Calculated properties

1. hexagonal BaRh3Cu2 [P6/mmm]: DFT-r2SCAN interband ε2 (0.5 eV) 83, interband ε2 (0.75 eV) 79, interband ε2 (1 eV) 35, interband ε2 (1.25 eV) 29, interband ε2 (1.5 eV) 37, interband ε2 (2 eV) 21
2. hexagonal Nb2V3Ga [P63/mmc]: DFT-r2SCAN interband ε2 (0.5 eV) 98, interband ε2 (0.75 eV) 62, interband ε2 (1 eV) 52, interband ε2 (1.25 eV) 40, interband ε2 (1.5 eV) 30, interband ε2 (2 eV) 26
3. tetragonal Ba2Cu4BiSb3 [P-4m2]: DFT-r2SCAN interband ε2 (0.5 eV) 35, interband ε2 (0.75 eV) 20, interband ε2 (1 eV) 11, interband ε2 (1.25 eV) 6.1, interband ε2 (1.5 eV) 4.8, interband ε2 (2 eV) 9.1
4. tetragonal Ti3P [I-4]: DFT-r2SCAN interband ε2 (3 eV) 13, interband ε2 (5 eV) 9.5